{"formula": "Al4Se5S", "sg": "Cm", "xc": "PET-MAD-S 1.6 (machine-learned potential)", "transverse speed of sound in a polycrystal [km/s]": 2.476, "elastic Debye temperature [K]": 279.9}
{"formula": "intermetallic HfZrAl", "sg": "P6_3/mmc", "xc": "HSE", "transverse speed of sound in a polycrystal [km/s]": 2.793, "elastic Debye temperature [K]": 339.4}
{"formula": "cobalt aluminum boride Co8Al3B", "sg": "P422", "xc": "MACE-MPA-0 (machine-learned potential)", "transverse speed of sound in a polycrystal [km/s]": 2.332, "elastic Debye temperature [K]": 348.9}
{"formula": "PdNi5Te4Se4", "sg": "Imm2", "xc": "MACE-MPA-0 (machine-learned potential)", "transverse speed of sound in a polycrystal [km/s]": 1.753, "elastic Debye temperature [K]": 215.5}
{"formula": "Mg8Si3Ge", "sg": "Pm-3m", "xc": "r²SCAN", "transverse speed of sound in a polycrystal [km/s]": 4.728, "elastic Debye temperature [K]": 559.3}
{"formula": "Zr4Se3S", "sg": "C2", "xc": "SevenNet-0+D3(BJ) (machine-learned potential)", "transverse speed of sound in a polycrystal [km/s]": 2.414, "elastic Debye temperature [K]": 301.9}
{"formula": "Sr2Ni2SnSi3", "sg": "Cm", "xc": "SevenNet-0 (machine-learned potential)", "transverse speed of sound in a polycrystal [km/s]": 1.959, "elastic Debye temperature [K]": 242.1}
{"formula": "Cs2Li2CdHgSe4", "sg": "C222", "xc": "PET-OMAD-S (machine-learned potential)", "transverse speed of sound in a polycrystal [km/s]": 1.598, "elastic Debye temperature [K]": 175.3}
{"formula": "Zr3Te2Se", "sg": "R32", "xc": "optPBE-vdW", "transverse speed of sound in a polycrystal [km/s]": 2.844, "elastic Debye temperature [K]": 329.0}
{"formula": "MgGaAlSe2TeS", "sg": "P1", "xc": "r²SCAN", "transverse speed of sound in a polycrystal [km/s]": 2.287, "elastic Debye temperature [K]": 254.2}
{"formula": "Al2BPAs2", "sg": "P3m1", "xc": "GGA-PBEsol", "transverse speed of sound in a polycrystal [km/s]": 3.579, "elastic Debye temperature [K]": 444.8}
{"formula": "intermetallic Ta2Re3W2", "sg": "Cm", "xc": "PET-OMAD-S (machine-learned potential)", "transverse speed of sound in a polycrystal [km/s]": 2.366, "elastic Debye temperature [K]": 315.7}
{"formula": "Y2Ag2TeS3", "sg": "Cm", "xc": "r²SCAN", "transverse speed of sound in a polycrystal [km/s]": 2.297, "elastic Debye temperature [K]": 266.3}
{"formula": "Co4Se5S3", "sg": "R3", "xc": "SevenNet-0 (machine-learned potential)", "transverse speed of sound in a polycrystal [km/s]": 2.697, "elastic Debye temperature [K]": 359.7}
{"formula": "Cd2Hg4Se5S", "sg": "P1", "xc": "MACE-MPA-0+D3(BJ) (machine-learned potential)", "transverse speed of sound in a polycrystal [km/s]": 1.233, "elastic Debye temperature [K]": 135.4}
{"formula": "lanthanum yttrium silicide LaYSi2", "sg": "Amm2", "xc": "MACE-MPA-0 (machine-learned potential)", "transverse speed of sound in a polycrystal [km/s]": 3.068, "elastic Debye temperature [K]": 351.5}